{"compound": "InGaZnO4 quenched into the amorphous state at 270 K ps⁻¹", "system": "Zn atom (bonded to 4 O; to 5 O without the defect; 2.36 Å from the defect) at an O vacancy holding one H (charge -1; as H on metal; the missing O was bonded to 1 In and 3 Zn; nearest metals In at 1.6 Å, In at 1.8 Å, Zn at 2.0 Å, Zn at 3.6 Å and In at 3.9 Å)", "method": "HSE06 on r²SCAN geometries", "remark": "such values missed their lab check; a learned potential made the glass; metals trap two of the electrons, and in HSE06 such forms are almost never as stable as charge +1; includes a lasting rearrangement of the glass", "electric quadrupole interaction constant C_Q(⁶⁷Zn) [MHz]": 25.7}